Computed values

compound	system	method	remark	C_Q (e²qQ/h) of ¹¹⁵In [MHz]
amorphous InGaZnO4 of low density (4.75 g/cm³)	In atom (bonded to 5 O at 2.06 to 2.33 Å), defect-free, quenched sample 5	HSE06 on r²SCAN geometries	such values missed their lab check, which had only other elements; a learned potential made the glass; the sign means little, as η is near 1	163